Calculations on rhenium on the yttrium site (Re(Y)) in fergusonite YNbO4 (#15) (1 of 8 replaced) with r2SCAN yield an energy of substitution of 10.42 eV.